First-principles data

## P63/mmc WSe2(0001) on R-3c NaNO3(0001)
r2SCAN+rVV10 results
work of separation: 0.176 J m-2
d_min (film–substrate): 3.15 Å
potential step due to the interface dipole: 0.0173 eV

## Pnma NiSi (001) contact to Fm-3m CdF2 (111), fit 2
r2SCAN+rVV10 with HSE06 band edges results
remark: this method failed a lab check: a barrier's change between two metals on one substrate
n-type Schottky barrier height: 0.401 eV
p-type Schottky barrier height: 4.82 eV

## F-43m GaAs (110) on Pnma SrZrO3 (001)
r2SCAN+rVV10 results
work of separation: 1.29 J m-2
d_min (film–substrate): 1.91 Å
potential step due to the interface dipole: 1.89 eV

## Fm-3m KCl (100)/I4/mcm KN3 (001) junction
r2SCAN+rVV10 with HSE06 band edges results
valence band offset E_v(KCl) − E_v(KN3): -0.717 eV
conduction band offset E_c(KCl) − E_c(KN3): 0.357 eV

## Fm-3m LiCl (100) on P63mc CdSe (11-20)
r2SCAN+rVV10 results
work of separation: 0.225 J m-2
d_min (film–substrate): 2.86 Å
potential step due to the interface dipole: 0.0605 eV

## Sc3Pt/a-ZrO2 interface
r2SCAN meta-GGA results
remark: a learned potential made the glass
work function of the separated electrode: 3.18 eV
unrelaxed interfacial separation energy per unit area: 4.36 J m-2

## I41md NbAs (001) on Fm-3m CdO (100)
r2SCAN+rVV10 results
d_min (film–substrate): 2.13 Å
potential step due to the interface dipole: 0.728 eV

## Cu(111) on Ta2C(0001) (anti-CdI2 structure)
r2SCAN+rVV10 results
work of separation: 4.48 J m-2
interfacial work of adhesion (bounded above by 2γ of the metal): 3.71 J m-2
equilibrium wetting angle θ_eq: 0 degrees
film–substrate separation: 2.15 Å

## Fd-3m Si(110) on C2221 Y3TaO7(100), fit 3
r2SCAN+rVV10 results
work of separation: 1.61 J m-2
d_min (film–substrate): 1.67 Å
potential step due to the interface dipole: 2.61 eV

## P42/mnm SnO2 (100)/F-43m ZnS (110) junction
r2SCAN+rVV10 with HSE06 band edges results
valence band offset E_v(SnO2) − E_v(ZnS): -1.80 eV
conduction band offset E_c(SnO2) − E_c(ZnS): -2.35 eV

## P21/c Pd7Se2 (001) on P63mc ZnO (11-20)
r2SCAN+rVV10 results
d_min (film–substrate): 2.08 Å
potential step due to the interface dipole: -0.260 eV

## C2/m Ga2O3 (100)/Pbam Bi2Al4O9 (010) junction
r2SCAN+rVV10 with HSE06 band edges results
valence band offset E_v(Ga2O3) − E_v(Bi2Al4O9): -0.765 eV
conduction band offset E_c(Ga2O3) − E_c(Bi2Al4O9): -0.457 eV

## Fm-3m SrO (100)/Fd-3m Y2Ti2O7 (100) junction
r2SCAN+rVV10 with HSE06 band edges results
valence band offset E_v(SrO) − E_v(Y2Ti2O7): 1.03 eV
conduction band offset E_c(SrO) − E_c(Y2Ti2O7): 1.31 eV

## Al3Hf/a-ZrO2 interface
r2SCAN with HSE06 band edges results
remark: a learned potential made the glass; doubtful
p-type Schottky barrier height: 4.22 eV

## P3121 Te (10-10)/R3m ZrCl2 (0001) junction
r2SCAN+rVV10 with HSE06 band edges results
valence band offset E_v(Te) − E_v(ZrCl2): -0.196 eV
conduction band offset E_c(Te) − E_c(ZrCl2): -1.15 eV

## BaSrO2 (R-3m)
HSE06 hybrid DFT results
theoretical E_g^dir: 4.00 eV
theoretical band gap with SOC: 3.94 eV